Q: What does MACE-MPA-0 (machine-learned potential) give for Sn2CdS3 (Cmmm) (Amm2 site ordering)?
A: The energy relative to the I4/mmm ordering is 13.78 meV per atom.

Q: What does HSE give for MgHgZn2Te4 (Amm2)?
A: The computed Eg is 1.35 eV.

Task: estimate the DFT-LDA result for GaAlSb2 (Pmm2) (remark: doubtful: it includes the strain energy of another functional's geometry).
Answer: energy relative to the P-4m2 ordering with 22% unlike pairs 1.549 meV per atom

Task: estimate the GGA-PBEsol result for Lu4Te3S4 (C2/m).
Answer: mean atomic volume 25.1 A^3/atom

Task: estimate the HSE result for Cd3MgSe4 (R3m).
Answer: C13 33.70 GPa, C33 81.52 GPa, C44 14.53 GPa, isotropic Poisson ratio (VRH) 0.349, vL (polycrystal) 3.812 km s⁻¹ and transverse sound velocity vt of the polycrystalline aggregate 1.835 km s⁻¹

Task: estimate the MS-B86bl result for Hf2IrSi2 (P4/mbm).
Answer: computed Eg 0.00 eV

Task: estimate the r²SCAN result for Mg3Cd3Se2Te4 (P3m1).
Answer: CBM effective mass 0.16 mₑ

Task: estimate the HSE result for Ba2Cu2NiO2Se2 (I4/mmm) (remark: doubtful: it includes the strain energy of another functional's geometry).
Answer: enthalpy of formation -1.46 eV per atom